Computed values

[DFT-PBEsol] chalcopyrite CuGaSe₂, +0.8% biaxial strain in the (001) plane: strain normal to the (001) plane = -0.967 %
[DFT-PBEsol] BaSr₂Sn₃O₉ in P4/mmm, tetragonal, -3% biaxial strain in the (001) plane: strain normal to the (001) plane = 1.833 %
[DFT-PBEsol] L10 TiGa, -1.2% biaxial strain in the (001) plane (remark: doubtful): strain normal to the (001) plane = 1.097 %
[DFT-PBEsol] Sr₂ZrRuO₆ in I4/m, tetragonal, -2% biaxial strain in the (001) plane: strain normal to the (001) plane = 1.248 %